## CuInTeS (space group Cc)
HSE results
calculated band gap: 1.05 eV

## rhombohedral Sb$_2$SiTe$_4$ (space group R$\bar{3}$m)
HSE results
calculated band gap: 0.28 eV

## cubic perovskite PbTiO$_3$
HSE results
calculated band gap: 2.72 eV

## orthorhombic CaNb$_2$O$_4$ (space group Pbcm)
HSE results
calculated band gap: 2.11 eV